Simulation summary

Within DFT-r2SCAN, RuSbO4 (I41md, no. 109) is found to have a shear elastic modulus of 102 GPa and an elastic modulus of 266 GPa.
Mn9Fe (P4/mmm) was studied in DFT-r2SCAN, where its shear elastic modulus equals 38 GPa and its elastic modulus equals 97 GPa.
Within DFT-r2SCAN, silicon diphosphate (P-1, no. 2) is found to have a shear elastic modulus of 79 GPa and an elastic modulus of 195 GPa.
Within r2SCAN+rVV10, YAl(BO3)2 (Ibam) is found to have a shear elastic modulus of 53.3 GPa and an elastic modulus of 141 GPa.
potassium vanadium trioxide (Pbcm, no. 57) was studied in r2SCAN+rVV10, where its shear elastic modulus equals 15 GPa and its elastic modulus equals 39 GPa.
Within DFT-r2SCAN, Cr3V13Ta4B16 (I4/m, no. 87) is found to have a shear elastic modulus of 221.8 GPa and an elastic modulus of 521 GPa.
Nb2Fe2La2Ca3As2N6S (I4/mmm, no. 139) was studied in DFT-PBEsol, where its shear elastic modulus equals 64 GPa and its elastic modulus equals 159 GPa.
Within r2SCAN+U, nickel orthoarsenate (R-3m, no. 166) is found to have a shear elastic modulus of 76 GPa and an elastic modulus of 198 GPa.